First-principles data

monoclinic Li5SbO5 (C2/m, monoclinic); DFT-PBE; D_calc 3.56 g/cm3; energy relative to the most stable decomposition products -16 meV atom⁻¹; cohesive energy of the solid 4.26 eV per atom
monoclinic La2ICl2 (C2/m, monoclinic); r2SCAN+rVV10; D_calc 4.78 g/cm3; energy relative to the most stable decomposition products 71 meV atom⁻¹; cohesive energy of the solid 4.49 eV per atom